Formula	System	Method	Remark	Fermi contact term of the ¹¹⁹Sn hyperfine interaction [MHz]	Anisotropic ¹¹⁹Sn hyperfine coupling constant b (A∥ = a + 2b) [MHz]
rutile tin(IV) oxide	oxygen–tin divacancy (V_O–V_Sn), charge -1, spin 1/2, about C1 symmetry, nucleus: Sn with 6 O at 2.02 to 2.08 Å, 2.07 Å from the atom with the most spin	r²SCAN on HSE06 geometries	the isotropic part lacks core polarization	246	5.58